CsInO2 (R3m) by GGA-PBEsol -> bulk modulus K 91 GPa
ZnMgSrSi2 (I-4m2) by SevenNet-l3i5 (machine-learned potential) -> bulk modulus K 51 GPa
AlCuSiSe4 (I-4) by PET-MAD-S 1.6 (machine-learned potential) -> bulk modulus K 45 GPa
YScCu2O2Te2 (P4mm) by GGA-PBEsol -> bulk modulus K 87 GPa
AlGaInP3 (Cm) by GGA-PBEsol -> bulk modulus K 79 GPa
Cs2Mg3SiAs4 (C222) by GGA-PBEsol -> bulk modulus K 25 GPa
AgSr2LiAs2 (P-6m2) by BEEF-vdW -> bulk modulus K 42 GPa
PdPtGe2S4Se2 (Cm) by rVV10 -> bulk modulus K 31 GPa